DFT results

La2GaIrO6 (P21/c) | DFT (r2SCAN) | formation energy -2.6 eV per atom
SrNiO3 (strontium nickelate) (Pnma) | r²SCAN+rVV10 | formation energy -2.0 eV per atom